monoclinic Ni₇Cu₂O₁₂ (C2/m, monoclinic) by r2SCAN+U → magnetization M 0.00 μB per atom
monoclinic Sn₅Co₂La₄ (C2/m, monoclinic) by r2SCAN meta-GGA → magnetization M 0.00 μB per atom
monoclinic ScSb₃S₆ (P2₁/m, monoclinic) by r2SCAN+rVV10 → formation energy -0.78 eV/atom
tetragonal ZnHgAg₂Br₄ (I-42m, tetragonal) by G0W0 from HSE06 → lowest direct QP gap from one-shot GW starting from HSE06 4.22 eV, Eg^dir − Eg (HSE06+G0W0) 1.19 eV
monoclinic Ag₄Ca₃Si₃ (C2/m, monoclinic) by r2SCAN meta-GGA → cell volume per atom 20.3 Å^3/atom
orthorhombic LiMg₂Fe₃O₁₀B₂ (Pbam, orthorhombic) by r2SCAN+U → density 3.94 g/cm^3, formation energy with respect to competing phases 17 meV atom⁻¹
orthorhombic Mo₂SnO₇ (Pnma, orthorhombic) by r2SCAN+rVV10 (remark: the magnetic order is undecided) → magnetization M 0.04 μB per atom
Ba2TaO5 (Pnma) by r2SCAN meta-GGA → density 7.14 g/cm^3, formation energy with respect to competing phases 7 meV atom⁻¹, E_coh 6.33 eV/atom
(110)-oriented tetragonal Mn₂Cr₃ surface (I4/mmm, tetragonal) by r2SCAN+rVV10 → work function 4.79 eV
CaNb2S6 (P-1) by r2SCAN meta-GGA → calculated band-gap energy 0.08 eV
TiVAs2 (P-3m1), (01-11) surface by r2SCAN meta-GGA → surface energy γ 1.19 J m⁻²
monoclinic NbFeO₄ (C2/m, monoclinic) by r2SCAN meta-GGA → B0 177 GPa
(11-20)-oriented hexagonal FeRe₂B surface (P6₃/mmc, hexagonal) by r2SCAN meta-GGA → work function 4.45 eV
monoclinic ZrRhTe₄ (P2₁/m, monoclinic) by r2SCAN+rVV10 → density 7.00 g/cm^3, formation energy with respect to competing phases 35 meV atom⁻¹, E_coh 4.37 eV/atom, DOS(EF) 0.28 per eV per atom
PbSi6 (R-3m) by r2SCAN meta-GGA → formation energy 0.03 eV/atom
orthorhombic TaCu₄O₄ (C222₁, orthorhombic) by r2SCAN meta-GGA → magnetization M 0.00 μB per atom
Sn2OS3 (P63mc) by r2SCAN+rVV10 → magnetization M 0.00 μB per atom
Fe2SeS2 (P1) by r2SCAN+rVV10 → calculated minimum direct energy gap 0.20 eV
FeGeF7 (P21/c) by r2SCAN+U+rVV10 → calculated minimum direct energy gap 3.23 eV
rhombohedral GaSc₃O₄ (R-3, rhombohedral) by r2SCAN meta-GGA → formation energy -3.19 eV/atom
orthorhombic Ga₂Ni₃As (Pmn2₁, orthorhombic) by r2SCAN meta-GGA → calculated band-gap energy 0.00 eV
BaSrAlTaO6 (F-43m) by HSE06 hybrid DFT → calculated minimum direct energy gap 5.25 eV, density 7.20 g/cm^3, formation energy with respect to competing phases 19 meV atom⁻¹
rhombohedral Zn₂Mg₃O₅ (R-3m, rhombohedral) by r2SCAN meta-GGA → density 4.98 g/cm^3, formation energy with respect to competing phases 41 meV atom⁻¹, E_coh 4.62 eV/atom
hexagonal ScZnN (P6₃/mmc, hexagonal) by r2SCAN meta-GGA → density 5.10 g/cm^3, formation energy with respect to competing phases 776 meV atom⁻¹, E_coh 4.11 eV/atom, DOS(EF) 0.34 per eV per atom